Calculated properties

r2SCAN run on MgAl2SnO6 (R3, No. 146) (remark: without LO-TO splitting) finished: highest zone-center phonon = 712 cm-1
PET-MAD-S 1.6 (machine-learned potential) run on IrCuAl6 (P4/mmm) (remark: without LO-TO splitting) finished: highest zone-center phonon = 383 cm-1